Simulation summary

OFR2 predicts that HfSiC2 (P3m1) (-0.5% uniaxial strain along [0001]) has an energy relative to the unstrained cell of 0.192 meV/atom and a uniaxial stress, positive in tension of -0.824 GPa.